Calculated properties

WMoN2 (space group P-3m1), +0.5% biaxial strain in the (0001) plane by DFT (PBEsol) => out-of-plane strain ε_⊥ for the (0001) orientation -0.324 %
rhombohedral LiCa3MgB3N6 (space group R-3m, No. 166), biaxial ε_∥ = +3.6%, (0001) plane by r2SCAN meta-GGA => out-of-plane strain ε_⊥ for the (0001) orientation -2.003 %
TiTaNb2Co8 (space group R3m), +1.5% biaxial strain in the (0001) plane by r2SCAN meta-GGA => out-of-plane strain ε_⊥ for the (0001) orientation -1.001 %
rhombohedral gallium aluminum oxide (GaAl3O6) (space group R3, No. 146), biaxial ε_∥ = +0.75%, (0001) plane by DFT-LDA => out-of-plane strain ε_⊥ for the (0001) orientation -0.432 %
hexagonal niobium tungsten sulfide (NbWS4) (space group P-6m2, No. 187), biaxial ε_∥ = +0.5%, (0001) plane by PBE+D3(BJ) => out-of-plane strain ε_⊥ for the (0001) orientation -0.103 %
trigonal VMoS2Se2 (space group P3m1, No. 156), biaxial ε_∥ = -0.75%, (0001) plane by PBE+D3(BJ) => out-of-plane strain ε_⊥ for the (0001) orientation 0.325 %
hexagonal Ti5Si3C (space group P63/mcm, No. 193), biaxial ε_∥ = +1.5%, (0001) plane by DFT (PBEsol) => out-of-plane strain ε_⊥ for the (0001) orientation -0.765 %
trigonal Ge2Ga2Te5 (space group P-3m1, No. 164), biaxial ε_∥ = +1.2%, (0001) plane by r2SCAN+rVV10 => out-of-plane strain ε_⊥ for the (0001) orientation -0.992 %
10H-zinc sulfide, biaxial ε_∥ = +1.6%, (0001) plane by r2SCAN meta-GGA => out-of-plane strain ε_⊥ for the (0001) orientation -0.891 %
wurtzite zinc selenide, biaxial ε_∥ = +1.5%, (0001) plane by DFT (PBEsol) => out-of-plane strain ε_⊥ for the (0001) orientation -0.890 %
trigonal Nb3CN2 (space group P-3m1, No. 164), biaxial ε_∥ = +1.2%, (0001) plane by DFT (PBEsol) => out-of-plane strain ε_⊥ for the (0001) orientation -1.295 %
Li8VO6 (space group R-3), +0.75% biaxial strain in the (0001) plane by DFT (PBEsol) => out-of-plane strain ε_⊥ for the (0001) orientation -0.479 %
rhombohedral AuSbTe2 (space group R3m, No. 160), biaxial ε_∥ = -1.5%, (0001) plane by DFT (PBE) => out-of-plane strain ε_⊥ for the (0001) orientation 2.162 %
trigonal PtGeSb2Te5 (space group P3m1, No. 156), biaxial ε_∥ = +0.75%, (0001) plane by rev-vdW-DF2 => out-of-plane strain ε_⊥ for the (0001) orientation -1.044 %
trigonal Cd2Mg6S5Se3 (space group P3m1, No. 156), biaxial ε_∥ = +1.5%, (0001) plane by DFT (PBEsol) => out-of-plane strain ε_⊥ for the (0001) orientation -1.384 %
rhombohedral aluminum vanadium nitride (Al3V3N8) (space group R-3m, No. 166), biaxial ε_∥ = -4.5%, (0001) plane by DFT (PBE) => out-of-plane strain ε_⊥ for the (0001) orientation 3.986 %
LaYO3 (space group P3m1), +2% biaxial strain in the (0001) plane by DFT (PBEsol) => out-of-plane strain ε_⊥ for the (0001) orientation -2.391 %
rhombohedral CdTiPAs (space group R3m, No. 160), biaxial ε_∥ = -2%, (0001) plane by DFT (PBEsol) => out-of-plane strain ε_⊥ for the (0001) orientation 3.060 %
rhombohedral cadmium chloride (CdCl2) (space group R-3m, No. 166), biaxial ε_∥ = -1%, (0001) plane by PBE+D3(BJ) => out-of-plane strain ε_⊥ for the (0001) orientation 0.973 %
rhombohedral lanthanum yttrium oxide (La3YO6) (space group R-3, No. 148), biaxial ε_∥ = -2%, (0001) plane by DFT (PBE) => out-of-plane strain ε_⊥ for the (0001) orientation 2.456 %
rhombohedral tungsten titanium carbide (WTi3C4) (space group R-3m, No. 166), biaxial ε_∥ = -1%, (0001) plane by DFT (PBEsol) => out-of-plane strain ε_⊥ for the (0001) orientation 0.640 %
AlB2-type niobium diboride (space group P6/mmm, No. 191), biaxial ε_∥ = -2.4%, (0001) plane by DFT (PBEsol) => out-of-plane strain ε_⊥ for the (0001) orientation 2.256 %
trigonal gallium aluminum arsenide (GaAlAs2) (space group P3m1, No. 156), biaxial ε_∥ = -1%, (0001) plane by DFT (PBEsol) => out-of-plane strain ε_⊥ for the (0001) orientation 0.473 %
Sc2Ge2Te5 (space group P-3m1), +2% biaxial strain in the (0001) plane by rev-vdW-DF2 => out-of-plane strain ε_⊥ for the (0001) orientation -1.437 %